Si2CGe in P3m1, (11-20) surface, 6.9 Å film; PET-MAD-S 1.6 (machine-learned potential); surface energy 0.50 J/m²
ZrTi in P-3m1, (10-10) surface, 10.5 Å film; EAM (force field); surface energy 1.31 J/m²
trigonal AlGaN2 in P3m1, no. 156, (11-20) slab, 9.5 Å film; PET-OMAD-S+D3(BJ) (machine-learned potential); surface energy 2.53 J/m²
rhombohedral ZrMgN2 in R-3m, no. 166, (11-20) slab, 9.7 Å film; PET-OMat-S (machine-learned potential); surface energy 2.27 J/m²
zinc monoxide (ZnO), (10-10) slab, 11.2 Å film; DFT (PBEsol); surface energy 1.01 J/m²
MnFe5 in C2/m, (100) surface, 6.8 Å film; MEAM (force field); surface energy 2.18 J/m²
tetragonal MoIn2O6 in P4_2/mnm, no. 136, (001) slab, 9.6 Å film; DFT (r2SCAN); surface energy 1.33 J/m²
ZrTiO4 in C2/m, (110) surface, 7.3 Å film; DFT (PBEsol); surface energy 0.63 J/m²
ZrGa3 in I4/mmm, (100) surface, 9.7 Å film; DFT-LDA (remark: doubtful: it includes the strain energy of another functional's geometry); surface energy 1.82 J/m²
Cu2InAlO4 in C2/m, (010) surface, 4.6 Å film; SevenNet-0 (machine-learned potential); surface energy 0.83 J/m²
MoP2 in Cmc21, (010) surface, 11.1 Å film; DFT (PBEsol); surface energy 1.59 J/m²
monoclinic Ga6P3Sb2As in C2, no. 5, (100) slab, 12.3 Å film; PBE+D3(BJ) (remark: doubtful: it includes the strain energy of another functional's geometry); surface energy 0.77 J/m²
trigonal Sn2CuAu in P-3m1, no. 164, (11-20) slab, 8.6 Å film; DFT (PBE); surface energy 0.68 J/m²
B2 LuAu in Pm-3m, (110) surface, 5.0 Å film; DFT (r2SCAN) (remark: doubtful: it includes the strain energy of another functional's geometry); surface energy 1.15 J/m²
rhombohedral GaInSbAs in R3m, no. 160, (11-20) slab, 8.6 Å film; DFT (PBE) (remark: doubtful: it includes the strain energy of another functional's geometry); surface energy 0.46 J/m²
tetragonal Al4CuRu in P4/nmm, no. 129, (100) slab, 4.1 Å film; DFT (PBE); surface energy 1.31 J/m²
trigonal Co2Fe in P-3m1, no. 164, (0001) slab, 18.5 Å film; DFT-LDA (remark: doubtful: it includes the strain energy of another functional's geometry); surface energy 2.75 J/m²
Te in Cmmm, (100) surface, 4.5 Å film; DFT (PBEsol); surface energy 0.48 J/m²
NiSi2 in Fm-3m, (111) surface, 6.2 Å film; DFT (PBE) (remark: doubtful: it includes the strain energy of another functional's geometry); surface energy 1.04 J/m²
rhombohedral Al3Ba3SiGe2 in R32, no. 155, (10-10) slab, 4.4 Å film; DFT (PBE); surface energy 0.67 J/m²
tetragonal NiPdGe in P4/nmm, no. 129, (001) slab, 12.6 Å film; MACE-MPA-0 (machine-learned potential); surface energy 1.19 J/m²
tetragonal titanium diantimonide (TiSb2) in I4/mcm, no. 140, (101) slab, 6.5 Å film; DFT-LDA (remark: doubtful: it includes the strain energy of another functional's geometry); surface energy 1.21 J/m²
tetragonal dimanganese antimonide (Mn2Sb) in P4/nmm, no. 129, (100) slab, 7.7 Å film; DFT (PBE) (remark: not the ground state; doubtful: it includes the strain energy of another functional's geometry); surface energy 1.07 J/m²
rhombohedral TiZrN2 in R-3m, no. 166, (11-20) slab, 6.2 Å film; PET-OMAD-S (machine-learned potential); surface energy 2.87 J/m²
rhombohedral Mo2As2O in R-3m, no. 166, (0001) slab, 18.9 Å film; DFT (r2SCAN) (remark: doubtful: it includes the strain energy of another functional's geometry); surface energy 0.55 J/m²
B1 sodium bromide, (001) slab, 14.8 Å film; DFT (r2SCAN) (remark: doubtful: it includes the strain energy of another functional's geometry); surface energy 0.17 J/m² [experimental value: surface energy 0.178 J/m² ((001) face, extrapolated to 0 K, cleavage or contact angle)]
delafossite AgAlO2 in R-3m, (11-20) surface, 7.3 Å film; PET-MAD-S 1.6 (machine-learned potential); surface energy 1.41 J/m²
HInO2 in Pmn21, (100) surface, 11.7 Å film; revPBE+D3(BJ) (remark: doubtful: it includes the strain energy of another functional's geometry); surface energy 1.56 J/m²
Cu in Fm-3m, (001) surface, 9.1 Å film; DFT (r2SCAN); surface energy 1.69 J/m² [experimental value: Cu (Fm-3m): mean surface energy 1.65 J/m² (solid-vapor)]
cubic boron monoarsenide, (110) slab, 10.1 Å film; PET-OMat-S+D3(BJ) (machine-learned potential); surface energy 1.90 J/m²
Ba2YTaO6 in Fm-3m, (110) surface, 9.0 Å film; PET-OMat-S (machine-learned potential); surface energy 1.24 J/m²
hexagonal VHfN2 in P-6m2, no. 187, (11-20) slab, 3.6 Å film; PET-OMat-S (machine-learned potential); surface energy 1.42 J/m²